First-principles data

CrSi35C36 (P3m1, #156) by r2SCAN → modulus of rigidity 193 GPa, tensile modulus 451 GPa
CuMg2InSe4 (Cm, #8), (20-1) facet by r2SCAN → surface energy γ 0.4 J m-2
ScHCl2 (P63/mmc) by HSE06 → theoretical VBM–CBM gap 4.2 eV
In27BiP26 (F-43m) by r2SCAN+rVV10 → V/N 26 Å³/atom